Simulation summary

With transition-state theory on r2SCAN+rVV10 with PBEsol's prefactor, we obtain for one Fe adatom at the A step of Hf(0001), the step with a square microfacet (remark: this method missed its lab check on barriers; functionals disagree on its spin; the slab's magnetism may be an artefact) a step-edge diffusion hop rate per path along the lower side of the step at 25 °C of 1700 s⁻¹, a step-edge diffusion hop rate per path along the lower side of the step at 100 °C of 130000 s⁻¹, a step-edge diffusion hop rate per path along the lower side of the step at 250 °C of 1.9e+07 s⁻¹ and a step-edge diffusion hop rate per path along the lower side of the step at 400 °C of 3.1e+08 s⁻¹. With RPBE ΔSCF on r2SCAN+rVV10 geometries, we obtain for an N atom (in C9H24HfN3; bonded to 2 C and Hf; one of 2 alike) of reacted Hf(NEtMe)4 (split into C9H24HfN3 (on Mo and O) and C3H8N (on Mo)) on Mo(110)-(2×1)-O (θ = 1/2, 3-fold hollow sites) (coverage = 0.55/nm2) (remark: not checked against measurements; other products may be lower) a core-level N 1s binding-energy shift (relative to N bonded to 2 C and Hf in gaseous Hf(NEtMe)4, after adding the adsorbate-free surface's work function) of 0.04 eV. Calculations on an O atom (bonded to 3 Zn; 3.13 Å from the defect) at an O vacancy with one H 3.8 Å away (charge -1; as H on metal; the missing O was bonded to 1 In, 1 Ga and 2 Zn; the metals nearest to the vacant site are Zn at 1.6 Å, In at 1.6 Å, Zn at 2.1 Å, Zn at 2.4 Å and Ga at 2.9 Å) in amorphous In-Ga-Zn-O (In:Ga:Zn = 1:1:4) with DFT-r2SCAN (remark: not checked against measurements; a learned potential made the glass; it may ionize in a larger cell; metals trap two of the electrons, and in HSE06 such forms are almost never as stable as charge +1; without the cell's charged background, about 0.2 eV higher per unit of positive charge; with the core hole its sign may differ) yield an initial-state O 1s core-level binding energy shift relative to the O average in the defect-free film of -0.60 eV and a defect-induced initial-state shift in the O 1s binding energy of the same atom of -0.13 eV. Calculations on solid Nd(C12H22NO2)3 (C12H22NO2 has SMILES CCC(C=C([O-])C(C)(C)C)=NCCOC) (molecular solid, P-1, 2 f.u. per primitive cell) with r2SCAN-D4//rev-vdW-DF2 (remark: the same calculation in rev-vdW-DF2 missed its lab check on differences between like compounds; melting and decomposition are ignored; this method overstates metal-organics' vapor pressures, on average over tenfold) yield a log10 of the vapor pressure in Pa at 25 °C of -8.1, a log10 of the vapor pressure in Pa at 225 °C of 3.0, a log10 of the vapor pressure in Pa at 275 °C of 4.5, a log10 of the vapor pressure in Pa at 325 °C of 5.7 and a T_sub at a vapor pressure of 1 Torr of 473 K. With r2SCAN+rVV10//rev-vdW-DF2, we obtain for the AlCl2F–Cl bond-breaking step AlCl3F* → AlCl2F* + Cl* on Al-terminated D023-ZrAl3(110) (remark: this method puts whole depositions too far uphill) a ΔEr (each adsorbed species calculated separately) of -0.47 eV. Calculations on N on O's site next to interstitial Cu in alpha-Al2O3 in R-3c (charge +3, spin 3/2, about C1 symmetry, nucleus: O with 4 Al at 1.90 to 2.12 Å and 1 Cu at 1.91 Å, 2.73 Å from the atom with the most spin) with DFT-HSE06 yield an oxygen-17 hyperfine interaction tensor eigenvalue closest to zero of -3.31 MHz, a principal component of A(¹⁷O) with the second-largest magnitude of -3.69 MHz, a ¹⁷O principal hyperfine coupling constant (largest in magnitude) of -35.5 MHz and a core-polarisation term of the isotropic ¹⁷O HFCC of 8.51 MHz. With RPBE//rev-vdW-DF2, we obtain for the reaction Al(CH3CH(CH2)CH3)(Cp)* → Al(Cp)* + CH3CH(CH2)CH3* on Al/Cu-terminated η2-CuAl(001) (axes b < c < a) a barrier height from the adsorbed reactant to the transition state of 0.36 eV. With ωB97X-D3(BJ), we obtain for the gas-phase abstraction Pt(CH3)3Cp + Cl → Pt(CH2)(CH3)2Cp + HCl a q_Hirshfeld(Pt) in product 1 of 0.50 e, a r_Cl–H (new bond in product 2) of 1.28 Å, a Cl-H Mayer BO (bond formed, product 2) of 0.99 and a partial atomic charge of chlorine in the second product (Hirshfeld method) of -0.13 e.